(101) face of alpha-cristobalite (SiO2) bearing 4.9 NH2 groups per square nanometer, surface Si atom (bonded to 3 O and N; 1.9 Å below the surface's top heavy atom; one of 4 alike) by r²SCAN+rVV10 (remark: one of several forms of this termination; the surface is metastable, as it has a lower form) → shortest bond length Si-O 1.62 Å, longest bond length Si-O 1.63 Å, bond length Si-N 1.71 Å